Task: estimate the r2SCAN+SOC result for a neutral Cu vacancy (V$_\text{Cu}$) (site 1 of 3) in Au$_{3}$Cu$_{5}$ (space group Cmmm, no. 65) (supercell of 32 atoms, under copper-rich conditions) (remark: doubtful: it includes the strain energy of another functional's geometry).
Answer: formation energy 0.89 eV

Q: What does DFT (PBEsol) give for the (100) surface of SrLaGaO4 (space group I4mm) (5.8 Å film)?
A: The surface energy is 1.23 J/m².

Q: What does DFT (PBEsol) give for CuBiO$_{2}$ (space group C2/m, no. 12)?
A: The bulk modulus is 63 GPa.

Q: What does DFT (PBEsol) give for substitutional Cl on the O site (Cl$_\text{O}$) (3-fold site) in BaV$_{3}$O$_{8}$ (space group R$\bar{3}$, no. 148) (substitution level 1/24)?
A: The lattice constant a is 5.051 Å, the lattice constant c is 22.39 Å, the mean distance from the doped site to its 2 nearest neighbours is 2.407 Å and the change in volume per atom is 6.019 %.

Task: estimate the WC result for Zr$_{2}$Ti$_{3}$NbN$_{6}$ (space group Pm, no. 6).
Answer: density of states within about 0.4 eV of the Fermi level 0.393 states/eV per atom

Q: What does DFT (PBEsol) give for Ti$_{3}$Rh$_{6}$Fe$_{2}$Co (space group C2/m, no. 12)?
A: The formation energy is -0.49 eV per atom.

Q: What does DFT (PBEsol) give for Zn$_{2}$Al$_{3}$ (space group P$\bar{3}$m1, no. 164)?
A: The density of states within about 0.2 eV of the Fermi level is 0.371 states/eV per atom.

Q: What does HSE06 hybrid DFT give for Pd$_{7}$InSb$_{2}$ (space group I4/mmm, no. 139)?
A: The density of states within about 0.2 eV of the Fermi level is 0.245 states/eV per atom.

Task: estimate the HSE06 hybrid DFT result for SrPdSi(001) (space group P2$_{1}$3, no. 198) (9.7 Å thin film).
Answer: calculated band gap 0.00 eV

Task: estimate the r2SCAN+D3(BJ)-ATM result for Y$_{2}$Pd$_{4}$InGe$_{3}$ (space group C222, no. 21).
Answer: density of states within about 0.4 eV of the Fermi level 0.519 states/eV per atom

Task: estimate the DFT-LDA result for CoGa$_{2}$(001) (space group Cmcm, no. 63) (12.1 Å thin film) (remark: doubtful: it includes the strain energy of another functional's geometry).
Answer: surface energy 1.68 J/m²

Q: What does r2SCAN meta-GGA give for Ti$_{2}$MoMn$_{3}$ (space group P4/mmm, no. 123)?
A: The density of states within about 0.2 eV of the Fermi level is 0.461 states/eV per atom, the spin polarisation near the Fermi level is -36.18 %, the shear modulus (Hill average) is 101.5 GPa, the Young's modulus (Hill average) is 258.8 GPa, the elastic constant C11 is 396.2 GPa and the elastic constant C12 is 110.6 GPa.

Task: estimate the r2SCAN meta-GGA result for Au substituting for Zn (site 2 of 2) in Zn3WN4 (space group Pmn21) (1 in 12).
Answer: substitution energy 4.07 eV

Task: estimate the HSE06 hybrid DFT result for Fe16IrAu (space group C2/m).
Answer: net magnetic moment 2.57 μB per atom

Q: What does rigid-ion Morse (force field) give for BaMgO$_{2}$(100) (space group P4/nmm, no. 129) (5.9 Å thin film)?
A: The surface energy is 1.06 J/m².

Q: What does DFT (PBEsol) give for Co$_{2}$NiAl$_{5}$(100) (space group I4mm, no. 107) (4.0 Å thin film)?
A: The surface energy is 1.67 J/m².

Q: What does WC give for the (001) surface of Nb2Mo (space group I4/mmm) (9.7 Å film)?
A: The work function is 3.83 eV.

Task: estimate the WC result for neutral Si on the Ga site (Si$_\text{Ga}$) (4-fold site) in BaGa$_{3}$Si (space group I4mm, no. 107) (cell size N$_{atoms}$ = 45).
Answer: density of states within about 0.4 eV of the Fermi level 0.304 states/eV per atom

Task: estimate the DFT (PBEsol) result for Pd$_{2}$Au$_{3}$Sn$_{2}$ (space group C2/m, no. 12).
Answer: shortest distance between two atoms 2.695 Å

Q: What does r2SCAN meta-GGA give for Sc6P2As3Sb (space group P-1)?
A: The lattice constant a is 3.876 Å, the lattice constant b is 7.794 Å and the lattice constant c is 8.673 Å.

Q: What does optB88-vdW give for Sc$_{3}$Mo$_{4}$(101) (space group I4/mmm, no. 139) (9.4 Å thin film) (remark: doubtful: it includes the strain energy of another functional's geometry)?
A: The surface energy is 2.33 J/m².

Q: What does OFR2 give for substitutional Ge on the Al site (Ge$_\text{Al}$) in Ag$_{7}$Al (space group P4/mmm, no. 123) (substitution level 1/4)?
A: The density of states within about 0.4 eV of the Fermi level is 0.295 states/eV per atom.

Task: estimate the HSEsol result for the (010) surface of Al4PAsSb2 (space group Cm) (10.4 Å film).
Answer: ionization potential 5.60 eV

Task: estimate the DFT (PBEsol) result for Sc$_{2}$TiMnSi$_{2}$(001) (space group P$\bar{4}$m2, no. 115) (7.0 Å thin film).
Answer: density of states within about 0.2 eV of the Fermi level 0.826 states/eV per atom, spin polarisation near the Fermi level 7.32 % and largest spin moment on one atom 1.626 μB